Task: estimate the MACE-MPA-0 (machine-learned potential) result for a neutral selenium antisite on the tellurium site in Hf₂SSe₂Te (P3m1, #156) (24-atom supercell, elemental reference states) (remark: doubtful: it includes the strain energy of another functional's geometry).
Answer: ΔEf -0.85 eV

Task: estimate the revPBE+D3(BJ) result for a neutral aluminum antisite on the gallium site in In₂Ga₂Al₃P₇ (I4̄m2, #119) (28 atoms per supercell).
Answer: computed maximum bandgap in the neighbourhood of the Fermi energy 1.611 eV and computed energy gap between occupied and unoccupied states 1.611 eV

Task: estimate the r2SCAN result for a neutral antimony antisite on the arsenic site in B₂AlAsSb₂ (P3m1, #156) (24-atom supercell, elemental reference states) (remark: doubtful: it includes the strain energy of another functional's geometry).
Answer: ΔEf 1.59 eV

Q: What does rev-vdW-DF2 give for a 2D slab of GeSb₂Se₂Te₂ (R3m, #160) (2 monolayers) (remark: doubtful)?
A: The E_vac − EF is 5.97 eV.